At the HISS level, a Si dangling bond (backed by one Ge, one O and one Si) with added Cl near the interface of SiO2 on Si0.5Ge0.5(001) strained to Si (depth in Si0.5Ge0.5 = 0.7 Å, relative to interface 2) (remark: one site in one model; shallow levels aren't counted; a lower structure may be missing) shows a stable charge across the gap of Si0.5Ge0.5 of 0.00 e.

At the HSE06 hybrid DFT level, a Si dangling bond (backed by one Ge, one O and one Si) with P in place of the Si near the interface of HfO2/SiO2 on Si0.5Ge0.5(001) strained to Si (0.4 Å into the Si0.5Ge0.5 from interface 4, the lower (001) face of Si0.5Ge0.5 against SiO2) (remark: one site in one model; shallow levels aren't counted) shows a stable charge across the gap of Si0.5Ge0.5 of 0.00 e.